Computed values

PET-MAD-S 1.6 (machine-learned potential) predicts that Ti2PBi (P63/mmc) has a modulus of rigidity (Hill average) of 69.92 GPa, a VRH Young's modulus of 172.5 GPa, an elastic modulus C11 of 183.2 GPa, an elastic modulus C12 of 63.94 GPa, an elastic modulus C13 of 73.10 GPa and an elastic modulus C33 of 184.7 GPa.

PBEsol+SOC gives U2CoS5 (C2/c) (remark: doubtful) a magnetization M of 0.3 μB/atom.

In the lab, unstrained In2S3 (I41/amd) shows a band gap of 1.96 eV. GGA-PBEsol gives In2S3 (Cc) (uniaxial strain ∥ [010]: -1.5%) a calculated energy gap of 1.6 eV.

HSE predicts that CdZnTe2 (P-4m2) has a cell volume per atom of 32 Å3/atom.

r²SCAN predicts that Zn2In2GaGe (P-1) (P-1 order with 67% unlike pairs) has a formation energy per atom of 0.1 eV per atom.

r²SCAN gives KCN5O2 (Cc) (remark: doubtful) a hole eff. mass (directional harmonic avg.) of 3.719 m_e.

HLE17 gives BaPb2Te3 (P-3m1) a hole eff. mass (directional harmonic avg.) of 0.622 m_e.

r²SCAN predicts that MnPd4 (P-1) (+1% uniaxial strain along [010]) has a lattice constant a of 3.926 Å, a lattice parameter b of 4.824 Å, a unit-cell edge length c of 4.766 Å, a ρ of 10.64 g/cc, an average nearest-neighbor distance of 2.752 Å and a minimum distance from Pd to its nearest neighbors of 2.749 Å.

PET-MAD-S 1.6 (machine-learned potential) gives Na2ZnBr4 (Cmmm) ((001) biaxial strain, ε_∥ = +2%, ε_⊥ = 0) an energy difference ΔE with respect to the unstrained lattice of 2.592 meV per atom and a ⟨σ_∥⟩ (tension positive) of 0.708 GPa.

SevenNet-l3i5 (machine-learned potential) gives CsVSb (P4/nmm) a formation energy per atom of -0.2 eV per atom.

PET-OMat-S+D3(BJ) (machine-learned potential) predicts that Ba2MgF6 (I4/mmm) (sheared by +0.75% between the [001] and [100] axes) has an energy difference ΔE with respect to the unstrained lattice of 0.093 meV per atom and a tangential stress of 0.261 GPa.

Measurements on ZrSiO4 (I41/amd) find a band gap of 6.5 eV (body-centred tetragonal, approximate experimental value). r²SCAN gives ZrSiO4 (I41/amd) a calculated energy gap of 5.2 eV.